Si3Ge (P-4m2) with V on 2.08% of the Si sites (7.5×10²⁰ cm⁻³), ordered alloy, periodic array of neutral dopants, site beside 2 Si and 2 Ge, at the undoped r2SCAN lattice, site symmetry mm2, no spin-orbit coupling by LAK on r2SCAN geometries (remark: not checked against measurements; another form is close in energy, and other methods may prefer it) -> shift on doping of the lowest level into which the valence band edge splits (majority spin) -0.220 eV, spectral weight of the lowest level into which the valence band edge splits (majority spin) 81 %, shift on doping of the second-lowest level into which the valence band edge splits (majority spin) 1.198 eV, spectral weight of the second-lowest level into which the valence band edge splits (majority spin) 8 %, shift on doping of the third-lowest level into which the valence band edge splits (majority spin) 1.336 eV, spectral weight of the third-lowest level into which the valence band edge splits (majority spin) 7 %
copper-doped ZnSe (F-43m) with a dopant concentration of 6.9×10²⁰ atoms/cm³ (3.12% of the zinc replaced), periodic neutral impurities, r2SCAN lattice of the undoped host, spin-orbit coupling neglected by r2SCAN (remark: not checked against measurements; its carriers are neither clearly free nor bound; the valence band edge is ill-defined) -> shift on doping of the lowest level into which the valence band edge splits (minority spin) -0.315 eV, spectral weight of the lowest level into which the valence band edge splits (minority spin) 30 %, shift on doping of the second-lowest level into which the valence band edge splits (minority spin) 0.244 eV, spectral weight of the second-lowest level into which the valence band edge splits (minority spin) 69 %
Zn2SnO4 (P4122) with In at 1.5×10²¹ cm⁻³ on 6.25% of Zn sites, periodic supercell, dopant charge state q = 0, site next to 6 O, undoped r2SCAN cell parameters, site point group 2, SOC not included by LAK on r2SCAN geometries (remark: not checked against measurements; another form is close in energy, and other methods may prefer it) -> shift on doping of the lowest level into which the valence band edge splits -0.238 eV, spectral weight of the lowest level into which the valence band edge splits 13 %, shift on doping of the second-lowest level into which the valence band edge splits -0.053 eV, spectral weight of the second-lowest level into which the valence band edge splits 47 %, shift on doping of the third-lowest level into which the valence band edge splits 0.007 eV, spectral weight of the third-lowest level into which the valence band edge splits 32 %
Ge (Fd-3m) with Ti on 3.12% of the Ge sites (1.4×10²¹ cm⁻³), periodic array of neutral dopants, at the undoped r2SCAN lattice, no spin-orbit coupling, conduction band edge taken at L by HSE06 on r2SCAN geometries (remark: not checked against measurements) -> shift on doping of the lowest level into which the valence band edge splits -0.295 eV, spectral weight of the lowest level into which the valence band edge splits 79 %, shift on doping of the second-lowest level into which the valence band edge splits 2.135 eV, spectral weight of the second-lowest level into which the valence band edge splits 11 %
heavily doped Si (Fd-3m) with In substituting for 0.781% of the host atoms (3.9×10²⁰ cm⁻³), periodic neutral impurities, r2SCAN lattice of the undoped host, spin-orbit coupling neglected by r2SCAN (remark: not checked against measurements) -> shift on doping of the lowest level into which the valence band edge splits -0.362 eV, spectral weight of the lowest level into which the valence band edge splits 20 %, shift on doping of the second-lowest level into which the valence band edge splits 0.143 eV, spectral weight of the second-lowest level into which the valence band edge splits 79 %
O-substituted 4H-SiC (P63mc, 2.78% of Si atoms replaced, dopant density 1.3×10²¹ cm⁻³), dopants neutral and periodically repeated, site with 4 C nearest neighbours (hexagonal), cell held at the undoped r2SCAN lattice, Wyckoff site symmetry m, SOC off by HSE06 on r2SCAN geometries (remark: not checked against measurements; another form is close in energy, and other methods may prefer it) -> shift on doping of the lowest level into which the valence band edge splits (minority spin) -0.123 eV, spectral weight of the lowest level into which the valence band edge splits (minority spin) 8 %, shift on doping of the second-lowest level into which the valence band edge splits (minority spin) 0.013 eV, spectral weight of the second-lowest level into which the valence band edge splits (minority spin) 39 %, shift on doping of the third-lowest level into which the valence band edge splits (minority spin) 0.149 eV, spectral weight of the third-lowest level into which the valence band edge splits (minority spin) 38 %
Mn-substituted Si3Ge (P-4m2, 2.08% of Si atoms replaced, dopant density 7.5×10²⁰ cm⁻³), ordered alloy, neutral dopant supercell, mm2 site bonded to 2 Si and 2 Ge, cell not relaxed after doping (undoped r2SCAN lattice), no spin-orbit by LAK on r2SCAN geometries (remark: not checked against measurements; another form is close in energy, and other methods may prefer it; its carriers are neither clearly free nor bound; the valence band edge is ill-defined) -> shift on doping of the lowest level into which the valence band edge splits (majority spin) -0.542 eV, spectral weight of the lowest level into which the valence band edge splits (majority spin) 18 %, shift on doping of the second-lowest level into which the valence band edge splits (majority spin) -0.362 eV, spectral weight of the second-lowest level into which the valence band edge splits (majority spin) 28 %, shift on doping of the third-lowest level into which the valence band edge splits (majority spin) 0.440 eV, spectral weight of the third-lowest level into which the valence band edge splits (majority spin) 31 %
anatase TiO2 (I41/amd) doped with Cl on 1.56% of the O sites (9.1×10²⁰ cm⁻³), supercell with periodic neutral dopants, lattice constants from r2SCAN for the undoped host, m site, no spin-orbit by r2SCAN (remark: not checked against measurements; another form is close in energy, and other methods may prefer it) -> shift on doping of the lowest level into which the valence band edge splits -0.095 eV, spectral weight of the lowest level into which the valence band edge splits 21 %, shift on doping of the second-lowest level into which the valence band edge splits -0.026 eV, spectral weight of the second-lowest level into which the valence band edge splits 66 %
Si3Ge (P-4m2) with Cd on 2.08% of the Si sites (7.5×10²⁰ cm⁻³), ordered alloy, periodic array of neutral dopants, site beside 2 Si and 2 Ge, at the undoped r2SCAN lattice, site symmetry mm2, no spin-orbit coupling by HSE06 on r2SCAN geometries (remark: not checked against measurements; another form is close in energy, and other methods may prefer it) -> shift on doping of the lowest level into which the valence band edge splits -0.662 eV, spectral weight of the lowest level into which the valence band edge splits 12 %, shift on doping of the second-lowest level into which the valence band edge splits -0.524 eV, spectral weight of the second-lowest level into which the valence band edge splits 16 %, shift on doping of the third-lowest level into which the valence band edge splits 0.347 eV, spectral weight of the third-lowest level into which the valence band edge splits 37 %
hydrogen-doped P6₃mc ZnO with 1.39% substitution on the oxygen sublattice (5.9×10²⁰ dopant atoms/cm³), periodic neutral impurities, r2SCAN lattice of the undoped host, spin-orbit coupling neglected by r2SCAN (remark: not checked against measurements) -> shift on doping of the lowest level into which the valence band edge splits -0.277 eV, spectral weight of the lowest level into which the valence band edge splits 11 %, shift on doping of the second-lowest level into which the valence band edge splits 0.008 eV, spectral weight of the second-lowest level into which the valence band edge splits 84 %
2H-WSe2 (P63/mmc) with a substitutional Zr_W density of 6.7×10²⁰ cm⁻³ (4.17% of the W sublattice), layered crystal in bulk form, neutral dopant superlattice, r2SCAN+rVV10 cell parameters of the undoped host, SOC excluded by HSE06 on r2SCAN+rVV10 geometries (remark: not checked against measurements; its carriers are neither clearly free nor bound; the valence band edge is ill-defined) -> shift on doping of the lowest level into which the valence band edge splits -0.547 eV, spectral weight of the lowest level into which the valence band edge splits 17 %, shift on doping of the second-lowest level into which the valence band edge splits 0.228 eV, spectral weight of the second-lowest level into which the valence band edge splits 81 %